When the F-H pair (F_O–H_i) in monoclinic hafnium(IV) oxide (O site with 3 Hf ligands, mean bond length 2.08 Å, net spin moment 1 μB when the charge is -1 and 0 μB when it is -2, metastable geometry at charge -2) is calculated with HSE06 (remark: one charge is never the lowest (negative U); one charge would lose its carrier to a band; the host also self-traps holes; such energies were too low in their lab check), the vertical photoluminescence energy for hole capture at charge -2 is 4.92 eV.

When the formation of Si(OH)2(CH3)(OS(O)2(OH)) and SiH3(OH) from Si(OH)2(CH3)(OSiH3) and H2SO4 in water (1 molar in pure water, molecules treated as undissociated, explicit solvent omitted) is calculated with ωB97M-V/C-PCM//B3LYP-D4 (remark: checked against only a few measurements), the reaction free energy at 25 °C is 10.7 kJ/mol.

When a free-standing (0001) film of 4 cation layers cut from layered hexagonal (P63/mmc) ZnO (indexed on a 3.4 × 3.4 × 4.4 Å cell, bare) is calculated with r2SCAN+rVV10 (remark: the same calculation in HSE06 missed its lab check; the k-mesh can miss a band edge), the bulk-referenced ionization potential (average of the two surfaces) is 5.71 eV.

When the gas-phase reaction SF5 → SF4 + F is calculated with a collision-limit estimate on PBE0-D3(BJ) (remark: not checked against measurements), the log10(k∞,max/s⁻¹) at 200 °C is -1.8, the log10(k∞,max/s⁻¹) at 300 °C is 1.6 and the log10(k∞,max/s⁻¹) at 400 °C is 3.9.

We ran HSE06 on Li substituting for Ge in rhombohedral germanium(II) telluride and found that its shortest Li–Te bond length, q = -1 is 2.83 angstrom and its lithium displacement from the lattice site in the -1 charge state is 0.04 angstrom.

When a single gas-phase pair of neutral Sb and Pt atoms (lowest electronic state found, unrestricted calculation) is calculated with scalar-relativistic r2SCAN, the excess of α over β electrons at an interatomic distance of 0.4 Å is 1, the excess of α over β electrons at an interatomic distance of 0.45 Å is 1, the excess of α over β electrons at an interatomic distance of 0.5 Å is 1, the excess of α over β electrons at an interatomic distance of 0.7 Å is 1, the excess of α over β electrons at an interatomic distance of 0.8 Å is 1 and the excess of α over β electrons at an interatomic distance of 0.9 Å is 1.

We ran PBEsol on polar orthorhombic (Pca21) ZrO2 with Sc on 6.25% of the cation sites and compensating vacancies on 1.56% of the O sites ((111)-oriented film, ε = 0% (biaxial), one Zr30Sc2O63 special quasirandom structure, monodomain, x1 along the long cell axis, x3 along P referenced to fluorite) (remark: not checked against measurements) and found that its second-order elastic constant C44 is 75 GPa, its second-order elastic constant C55 is 77 GPa and its second-order elastic constant C66 is 110 GPa.

We ran ωB97M-V//ωB97X-D3(BJ) on the TiCl2 + O⁻ channel of DEA to gaseous TiOCl2 (remark: not checked against measurements; unsure, as CCSD(T) disagrees) and found that its reaction threshold energy from thermochemistry at 0 K is 4.80 eV.

We ran HSE06 on Au substituting for Si in β-trisilicon tetranitride in P6_3/m and found that its maximum stable charge state, q_max is 1 e and its lower limit of the stable charge states is -3 e.

We ran r2SCAN ΔSCF on HSE06 geometries on a C atom (bonded to 4 Si at 1.85 to 1.92 Å; 3.1 Å from the defect's centre; 5.3 Å into the 4H-SiC from the interface) at a C vacancy (charge +2; 3.8 Å into the 4H-SiC from the interface) in a stack of SiO2/4H-SiC(11-20) stack (remark: atoms' shifts narrowly missed their lab check; one small model of the interface) and found that its C 1s binding energy minus its average over interior sites of the 4H-SiC without the defect is 1.04 eV.

We ran PBEsol on antipolar orthorhombic (Pbca) Hf0.5Zr0.5O2 doped with 6.25 cat.% Sc, charge-compensated by oxygen vacancies on 1.56% of the O sites (Hf15Zr15Sc2O63 SQS supercell, one configuration, matched to the polar phase's (111) plane at -1% biaxial strain, own lowest-energy orientation) (remark: not checked against measurements) and found that its relative energy (polar Pca2_1 film = 0) is -13.2 meV per formula unit.

We ran r2SCAN+rVV10 on wurtzite ZnS, 180° domain wall, (11-20) wall plane (armchair polarity-inversion boundary at -2% biaxial strain across the c axis) (remark: this method missed its lab check) and found that its dilation across the domain wall is 10 pm.